crystal & symmetry & system & theory & substitution energy [eV] \\
\hline
Li$_2$ScMnS$_4$ (lithium scandium manganese sulfide) & P2/m, #10 & Ti atom occupying a Sc lattice site ($\mathrm{Ti_{Sc}}$), substitution level 1/4 & HSE06 & 0.8 \\